Computed values

amorphous Ga-Zn oxide (Ga:Zn = 1:5), Zn atom (bonded to 3 O and 1 H; to 3 O without the defect; 1.75 Å from the defect) at an O vacancy holding one H (charge -1; as H on metal; the missing O was bonded to 4 Zn; nearest metals Zn at 1.4 Å, Zn at 1.6 Å, Zn at 1.8 Å, Zn at 2.2 Å and Zn at 3.6 Å) by LAK on r2SCAN geometries (remark: such values missed their lab check; a learned potential made the glass; metals trap two of the electrons, and in HSE06 such forms are almost never as stable as charge +1) → QCC C_Q for Zn-67 26.5 MHz